Task: estimate the r2SCAN result for an In atom (bonded to 6 O; 2.72 Å from the defect) at interstitial H (charge +1; as a hydroxyl; nearest metals Zn at 2.5 Å, Zn at 2.5 Å, In at 2.7 Å, In at 2.9 Å and Zn at 3.1 Å) in amorphous In-Zn oxide (In:Zn = 1:2) (remark: not checked against measurements; a learned potential made the glass; includes a lasting rearrangement of the glass; without the cell's charged background, about 0.2 eV higher per unit of positive charge; with the core hole its sign may differ).
Answer: initial-state In 1s binding energy relative to the average for indium in the defect-free film 0.27 eV and ΔE_B(In 1s, initial state) with respect to the same site in the defect-free cell 0.17 eV

Task: estimate the r2SCAN result for an In atom (bonded to 5 O; 2.71 Å from the defect) at interstitial H (charge +1; as a hydroxyl; nearest metals In at 2.5 Å, In at 2.7 Å, In at 2.7 Å, In at 2.9 Å and Ga at 2.9 Å) in amorphous 3:2:1 indium-gallium-zinc oxide (remark: not checked against measurements; a learned potential made the glass; without the cell's charged background, about 0.2 eV higher per unit of positive charge; with the core hole its sign may differ).
Answer: initial-state In 1s binding energy relative to the average for indium in the defect-free film 0.28 eV and ΔE_B(In 1s, initial state) with respect to the same site in the defect-free cell 0.05 eV

Task: estimate the r2SCAN result for an In atom (bonded to 6 O; 2.35 Å from the defect) at an O vacancy (charge +2; the missing O was bonded to 2 In and 1 Zn; nearest metals In at 2.3 Å, In at 2.4 Å, Zn at 2.8 Å, In at 2.8 Å and In at 3.1 Å) in amorphous 2:1:2 indium-gallium-zinc oxide (remark: not checked against measurements; a learned potential made the glass; without the cell's charged background, about 0.2 eV higher per unit of positive charge; with the core hole its sign may differ).
Answer: initial-state In 1s binding energy relative to the average for indium in the defect-free film 0.15 eV and ΔE_B(In 1s, initial state) with respect to the same site in the defect-free cell 0.14 eV

Q: What does r2SCAN give for an In atom (bonded to 5 O; 3.84 Å from the defect) at an O vacancy (charge +2; the missing O was bonded to 2 In, 1 Ga and 1 Zn; nearest metals Zn at 2.1 Å, In at 2.5 Å, In at 2.5 Å, Ga at 2.7 Å and In at 3.5 Å) in amorphous In-Ga-Zn oxide (In:Ga:Zn = 3:1:1) (remark: not checked against measurements; a learned potential made the glass; includes a lasting rearrangement of the glass; without the cell's charged background, about 0.2 eV higher per unit of positive charge; with the core hole its sign may differ)?
A: The initial-state In 1s binding energy relative to the average for indium in the defect-free film is 0.33 eV and the ΔE_B(In 1s, initial state) with respect to the same site in the defect-free cell is 0.14 eV.

Q: What does r2SCAN give for an In atom (bonded to 5 O; 3.50 Å from the defect) at interstitial H (charge -1; as a hydroxyl; nearest metals Zn at 2.5 Å, In at 2.6 Å, Zn at 2.6 Å, In at 3.0 Å and Zn at 3.0 Å) in a-InGaZnO4 (low density, 4.75 g/cc) (remark: not checked against measurements; a learned potential made the glass; it may ionize in a larger cell; metals trap two of the electrons, and in HSE06 such forms are almost never as stable as charge +1; without the cell's charged background, about 0.2 eV higher per unit of positive charge; with the core hole its sign may differ)?
A: The initial-state In 1s binding energy relative to the average for indium in the defect-free film is 0.23 eV and the ΔE_B(In 1s, initial state) with respect to the same site in the defect-free cell is 0.07 eV.

Q: What does r2SCAN give for an In atom (bonded to 5 O; 3.32 Å from the defect) at interstitial H (charge -1; as a hydroxyl; nearest metals Zn at 2.2 Å, Zn at 2.3 Å, Zn at 2.4 Å, Zn at 2.6 Å and In at 2.8 Å) in amorphous indium-zinc oxide (1:3 In:Zn) (remark: not checked against measurements; a learned potential made the glass; it may ionize in a larger cell; metals trap two of the electrons, and in HSE06 such forms are almost never as stable as charge +1; without the cell's charged background, about 0.2 eV higher per unit of positive charge; with the core hole its sign may differ)?
A: The initial-state In 1s binding energy relative to the average for indium in the defect-free film is -0.09 eV and the ΔE_B(In 1s, initial state) with respect to the same site in the defect-free cell is 0.04 eV.

Task: estimate the r2SCAN result for an In atom (bonded to 5 O; to 6 O without the defect; 2.51 Å from the defect) at an O vacancy (charge +2; the missing O was bonded to 3 In and 1 Ga; nearest metals Ga at 2.1 Å, In at 2.5 Å, In at 2.5 Å, In at 2.6 Å and Zn at 2.8 Å) in amorphous 4:1:1 indium-gallium-zinc oxide (remark: not checked against measurements; a learned potential made the glass; without the cell's charged background, about 0.2 eV higher per unit of positive charge; with the core hole its sign may differ).
Answer: initial-state In 1s binding energy relative to the average for indium in the defect-free film 0.35 eV and ΔE_B(In 1s, initial state) with respect to the same site in the defect-free cell 0.47 eV

Task: estimate the r2SCAN result for an In atom (with a share of the trapped electrons; neighbours O at 2.12, 2.17, 2.23 and 2.30 Å; nearest metal In at 3.02 Å; 2.59 Å from the defect) at interstitial H (charge -1; as a hydroxyl; nearest metals In at 2.6 Å, In at 2.7 Å, In at 2.7 Å, In at 2.8 Å and In at 2.9 Å) in non-crystalline In2O3 (remark: not checked against measurements; a learned potential made the glass; it may ionize in a larger cell; metals trap two of the electrons, and in HSE06 such forms are almost never as stable as charge +1; without the cell's charged background, about 0.2 eV higher per unit of positive charge; with the core hole its sign may differ).
Answer: initial-state In 1s binding energy relative to the average for indium in the defect-free film 0.33 eV and ΔE_B(In 1s, initial state) with respect to the same site in the defect-free cell 0.27 eV

Q: What does r2SCAN give for an In atom (bonded to 5 O and 1 H; to 6 O without the defect; 2.00 Å from the defect) at an O vacancy holding one H (charge -1; as H on metal; the missing O was bonded to 3 In; nearest metals In at 1.5 Å, In at 2.2 Å, Ga at 2.5 Å, In at 2.7 Å and In at 3.5 Å) in amorphous 3:1:2 indium-gallium-zinc oxide (remark: not checked against measurements; a learned potential made the glass; it may ionize in a larger cell; metals trap two of the electrons, and in HSE06 such forms are almost never as stable as charge +1; includes a lasting rearrangement of the glass; without the cell's charged background, about 0.2 eV higher per unit of positive charge; with the core hole its sign may differ)?
A: The initial-state In 1s binding energy relative to the average for indium in the defect-free film is -0.19 eV and the ΔE_B(In 1s, initial state) with respect to the same site in the defect-free cell is 0.47 eV.

Task: estimate the r2SCAN result for an In atom (bonded to 6 O; 3.84 Å from the defect) at an O vacancy holding one H (charge +1; as H on metal; the missing O was bonded to 1 In, 1 Ga and 1 Zn; nearest metals Zn at 1.7 Å, In at 2.1 Å, Ga at 2.5 Å, Ga at 3.0 Å and Zn at 3.6 Å) in amorphous 2:1:1 indium-gallium-zinc oxide (remark: not checked against measurements; a learned potential made the glass; includes a lasting rearrangement of the glass; without the cell's charged background, about 0.2 eV higher per unit of positive charge; with the core hole its sign may differ).
Answer: initial-state In 1s binding energy relative to the average for indium in the defect-free film -0.21 eV and ΔE_B(In 1s, initial state) with respect to the same site in the defect-free cell 0.39 eV

Task: estimate the r2SCAN result for an In atom (bonded to 5 O; 2.92 Å from the defect) at interstitial H (charge +1; as a hydroxyl; nearest metals Zn at 2.6 Å, In at 2.7 Å, Zn at 2.8 Å, In at 2.9 Å and In at 3.2 Å) in amorphous indium-zinc oxide (5:1 In:Zn) (remark: not checked against measurements; a learned potential made the glass; without the cell's charged background, about 0.2 eV higher per unit of positive charge; with the core hole its sign may differ).
Answer: initial-state In 1s binding energy relative to the average for indium in the defect-free film 0.10 eV and ΔE_B(In 1s, initial state) with respect to the same site in the defect-free cell 0.10 eV

Q: What does r2SCAN give for an In atom (bonded to 5 O; 3.67 Å from the defect) at an O vacancy (charge +2; the missing O was bonded to 4 In; nearest metals In at 2.0 Å, In at 2.2 Å, In at 2.3 Å, In at 3.0 Å and Ga at 3.2 Å) in amorphous indium-gallium oxide (3:1 In:Ga) (remark: not checked against measurements; a learned potential made the glass; without the cell's charged background, about 0.2 eV higher per unit of positive charge; with the core hole its sign may differ)?
A: The initial-state In 1s binding energy relative to the average for indium in the defect-free film is 0.66 eV and the ΔE_B(In 1s, initial state) with respect to the same site in the defect-free cell is 0.54 eV.